Computed values

1. TbRhSn (P-62m): r²SCAN interband ε_2 averaged over 800–2500 nm 19
2. Sr2NiAl4Ge2 (I4/mmm): r²SCAN interband ε_2 averaged over 800–2500 nm 11
3. NbNi₂Ir (Cmcm): r²SCAN interband ε_2 averaged over 800–2500 nm 46
4. MgTiPdIn (P4mm): r²SCAN interband ε_2 averaged over 800–2500 nm 30
5. SrCaAg (I4mm): r²SCAN interband ε_2 averaged over 800–2500 nm 21
6. MnFeGe (P-62m): r²SCAN interband ε_2 averaged over 800–2500 nm 30
7. Zr5Ru4Ir (P4/mmm): r²SCAN interband ε_2 averaged over 800–2500 nm 35
8. La₆Sb₃AsS₂ (C2/m): r2SCAN+rVV10 interband ε_2 averaged over 800–2500 nm 2.1
9. Hf₆PtAl₂ (P-62m): r²SCAN interband ε_2 averaged over 800–2500 nm 25
10. ScPt₂Si₃ (C2/m): r²SCAN interband ε_2 averaged over 800–2500 nm 24
11. HfCoNi₂ (P4/mmm): r²SCAN interband ε_2 averaged over 800–2500 nm 22
12. CoNi₃Si₂ (Ibam): r²SCAN interband ε_2 averaged over 800–2500 nm 27
13. Nb₂PdSe₄S₂ (C2/m): r2SCAN+rVV10 interband ε_2 averaged over 800–2500 nm 8.7
14. Y₂CoNiC (P4/mmm): r²SCAN interband ε_2 averaged over 800–2500 nm 27
15. tetragonal Ta₅Si₃: r²SCAN interband ε_2 averaged over 800–2500 nm 41
16. NiRu5Ga6 (Immm): r²SCAN interband ε_2 averaged over 800–2500 nm 20
17. RuPt (P4/nmm): r²SCAN interband ε_2 averaged over 800–2500 nm 99
18. YPd₁₅In₄ (P4/mmm): r²SCAN interband ε_2 averaged over 800–2500 nm 33
19. ZrInAl₂ (P4/mmm): r²SCAN interband ε_2 averaged over 800–2500 nm 23
20. LaAu₃Si₂ (C2/m): r²SCAN interband ε_2 averaged over 800–2500 nm 35
21. HfCuGa₂ (P4/mmm): r²SCAN interband ε_2 averaged over 800–2500 nm 20
22. LaMoPO (P4/nmm): r²SCAN interband ε_2 averaged over 800–2500 nm 5.7
23. Sc₃MgZn₄ (I4/mmm): r²SCAN interband ε_2 averaged over 800–2500 nm 35
24. Ac₄Rh₃ (C2/m): r²SCAN interband ε_2 averaged over 800–2500 nm 21